Computed values

## WC-type MoC, (101̄0) facet
r²SCAN results
surface formation energy: 3.10 J/m²

## intermetallic Zr₅In₁₂Sn₃ (space group I4/m), (001) facet
LDA results
surface formation energy: 1.14 J/m²

## thallium promethium chloride (Tl₃PmCl₆) (space group P2₁/c), (100) facet
r2SCAN+rVV10 results
surface formation energy: 0.23 J/m²

## Sr4Zr4O11 (space group Pm), (010) surface
r²SCAN results
surface formation energy: 1.00 J/m²

## Nd8O9Se3 (space group P21/m), (001) surface
r²SCAN results
surface formation energy: 0.96 J/m²

## intermetallic ScNiAl (space group Imma), (211) facet, NSP calculation
r²SCAN results
surface formation energy: 1.65 J/m²

## SrCa₂SbI₃ (space group P4/mmm), (100) facet
r²SCAN results
surface formation energy: 0.34 J/m²

## Ta₃Ge₂C₂ (space group P6₃/mmc), (0001) facet
r²SCAN results
surface formation energy: 0.84 J/m²

## RuSO4 (space group Cmcm), (221) surface
r²SCAN results
remark: may be polar
surface formation energy: 0.49 J/m²

## TiCdAl2As4 (space group I-4), (123) surface
r²SCAN results
remark: may be polar
surface formation energy: 0.90 J/m²

## Mn4ScN5 (space group Immm), (011) surface
PBEsol results
surface formation energy: 1.08 J/m²

## intermetallic RhZnAl₂ (space group Cmme), (011) facet
r²SCAN results
surface formation energy: 0.98 J/m²

## ordered Cd₀.₅Zn₀.₅Te (space group Pna2₁), (320) facet
r2SCAN+rVV10 results
surface formation energy: 0.36 J/m²

## zirconium molybdenum nitride (ZrMo₃N₆) (space group Pmn2₁), (011) facet
r²SCAN results
surface formation energy: 2.60 J/m²

## CsScO2 (space group P4/nmm), (001) surface
r2SCAN+rVV10 results
surface formation energy: 0.22 J/m²

## tantalum oxide (Ta₂O₅) (space group C2/m), (201̄) facet
r²SCAN results
remark: perhaps lowered by a distortion
surface formation energy: 0.45 J/m²

## intermetallic La₃Pt₃Bi₄ (space group I4̄3d), (110) facet
r2SCAN+rVV10 results
surface formation energy: 0.97 J/m²

## MgPd2Sb (space group Fm-3m), (111) surface
r²SCAN results
surface formation energy: 0.97 J/m²

## indium tantalum selenide (InTa₄Se₈) (space group R3m), (112̄3) facet
r²SCAN results
remark: may be polar
surface formation energy: 0.53 J/m²

## C₃AsN₃F₈ (space group C2/c), (201̄) facet
r2SCAN+rVV10 results
surface formation energy: 0.15 J/m²

## VMnCo3Si (space group R3m), (11-23) surface
r²SCAN results
surface formation energy: 2.31 J/m²

## lithium tantalum oxide (LiTa₃O₃) (space group Pm3̄m), (210) facet
r²SCAN results
surface formation energy: 1.44 J/m²

## CdIn₂O₂Br₄ (space group P2₁/c), (201) facet
r2SCAN+rVV10 results
surface formation energy: 0.41 J/m²

## SrLaZnNbO₆ (space group P2₁), (112) facet
r²SCAN results
surface formation energy: 1.15 J/m²

## manganese zinc boride (Mn₆ZnB₆) (space group Cmmm), (010) facet
PBEsol results
surface formation energy: 2.03 J/m²

## KGdOF₂ (space group Pnma), (100) facet
r²SCAN results
surface formation energy: 0.52 J/m²

## actinium selenide (Ac₃Se₄) (space group I4̄3d), (110) facet
r²SCAN results
surface formation energy: 0.66 J/m²

## zinc gallium tin arsenide (Zn₅Ga₁₆Sn₃As₂₄) (space group P2), (012) facet
r²SCAN results
surface formation energy: 0.80 J/m²

## intermetallic TaMnCu₆ (space group Fm3̄m), (100) facet
r²SCAN results
surface formation energy: 1.58 J/m²

## calcium magnesium gold oxide (Ca₂₄Mg₇AuO₃₂) (space group C2/m), (112̄) facet
r²SCAN results
surface formation energy: 1.31 J/m²

## intermetallic Mo₄RuPd₃ (space group P4mm), (001) facet
PBEsol results
surface formation energy: 1.91 J/m²

## In3P6N13 (space group R3m), (0001) surface
r²SCAN results
remark: may be polar
surface formation energy: 1.90 J/m²